The neutral Sr self-interstitial (Sr_i) in distrontium divanadate (Sr2V2O7) [#2] (cell size N_atoms = 44) was studied in GGA-PBEsol, where its calculated energy separation between the highest filled and lowest empty states equals 0.000 eV.

Br substituting for C in Sc4C3 [I-43d] (1 in 12) was studied in rev-vdW-DF2, where its calculated energy separation between the highest filled and lowest empty states equals 0.000 eV.

A S-on-As substitution (S_As) (site 2 of 2) in As2 Ga7 P1 Sb4 [#8] (1 of 6 replaced) was studied in HSE, where its calculated energy separation between the highest filled and lowest empty states equals 0.000 eV.

A S-on-P substitution (S_P) in In3 N1 P2 [#44] (1 of 10 replaced) was studied in GGA-PBEsol, where its calculated energy separation between the highest filled and lowest empty states equals 0.000 eV.

antiperovskite Ca3SnO was studied in r²SCAN, where its calculated energy separation between the highest filled and lowest empty states equals 0.149 eV.

Within LDA, a Fe-on-Ag substitution (Fe_Ag) in silver thioaluminate (AgAlS2) [#156] (1 of 9 replaced) is found to have a calculated energy separation between the highest filled and lowest empty states of 0.000 eV.

Within HSE06+D3(BJ), a neutral Se-on-Sb antisite in SbSeCl [P21/m] (24-atom cell) is found to have a calculated energy separation between the highest filled and lowest empty states of 0.510 eV, a total spin moment per cell of 1 μB and a largest single-site spin moment (m_max) of 0.259 μB.

Neutral Mo on the Hf site (Mo_Hf) in Hf1 Mo1 O4 [#141] (cell size N_atoms = 24) was studied in LDA, where its calculated energy separation between the highest filled and lowest empty states equals 0.086 eV.

A Ti-on-W substitution (Ti_W) (site 2 of 2) in Mo1 S3 Se1 W1 [#187] (1 of 6 replaced) was studied in rVV10, where its calculated energy separation between the highest filled and lowest empty states equals 0.000 eV.

A Si-on-As substitution (Si_As) (site 3 of 6) in Al5 As6 In2 Sb1 [#160] (x_Si = 16.7%) was studied in HISS (remark: doubtful: the moment doesn't fit the electron count, so bands are partly filled on this k-mesh), where its calculated energy separation between the highest filled and lowest empty states equals 0.000 eV, its total spin moment per cell equals 0.556 μB and its largest single-site spin moment (m_max) equals 0.145 μB.

Within GGA-PBEsol, the neutral As self-interstitial (As_i) in Al2 As1 P1 [#156] (cell size N_atoms = 64) is found to have a calculated energy separation between the highest filled and lowest empty states of 0.000 eV.

Neutral H at an interstitial site (H_i) in Ca2 Cu1 F8 Sr1 [#2] (cell size N_atoms = 36) was studied in DD-r²SCANH (remark: doubtful: the cell's symmetry or starting geometry may have kept it from a lower structure), where its calculated energy separation between the highest filled and lowest empty states equals 1.293 eV.